Computed values

* rhombohedral Pb4STe3 [R-3m]: PET-OMAD-S (machine-learned potential) enthalpy of formation -0.40 eV/atom
* tetragonal In2Te3 [I41md]: DFT (LDA) enthalpy of formation -0.24 eV/atom [measured: In2Te3 (F-43m): formation enthalpy = -47 kcal/mol (298 K)]
* tetragonal VY2SbO8 [I-4m2]: DFT (PBEsol) enthalpy of formation -2.68 eV/atom
* trigonal In2ZrHf3C2 [P3m1]: MS-B86bl (remark: doubtful: it includes the strain energy of another functional's geometry) enthalpy of formation -0.78 eV/atom
* trigonal Al4AsP3 [P3m1]: WC (remark: doubtful: it includes the strain energy of another functional's geometry) enthalpy of formation -0.56 eV/atom
* monoclinic Cu2SiS3 [Cc]: r2SCAN+rVV10 enthalpy of formation -0.61 eV/atom
* SnGeSi6 [Cm]: DFT (PBEsol) enthalpy of formation 0.07 eV/atom
* hexagonal InY2RbS4 [P-6m2]: PBEsol+SOC enthalpy of formation -1.68 eV/atom
* monoclinic BiBaBS4 [C2/m]: DFT (r2SCAN) enthalpy of formation -1.13 eV/atom
* orthorhombic PdRb2F3Cl [Amm2]: PET-MAD-S 1.6+D3(BJ) (machine-learned potential) enthalpy of formation -2.23 eV/atom
* Ti6PdSn [Pm-3]: SCAN+rVV10 enthalpy of formation -0.42 eV/atom
* Hf2ZrIr6Pt3 [C2/m]: DFT (r2SCAN) enthalpy of formation -0.93 eV/atom
* MoPt3 [P63/mmc]: rSCAN (remark: doubtful: it includes the strain energy of another functional's geometry) enthalpy of formation -0.25 eV/atom
* trigonal Ca3S2Se [P-3m1]: DFT (LDA) (remark: doubtful: it includes the strain energy of another functional's geometry) enthalpy of formation -2.39 eV/atom
* trigonal Ti3HfSi2 [P-3m1]: r2SCAN-L (remark: doubtful: it includes the strain energy of another functional's geometry) enthalpy of formation -0.54 eV/atom
* Sc2ZnC [P63/mmc]: DFT (PBEsol) enthalpy of formation -0.38 eV/atom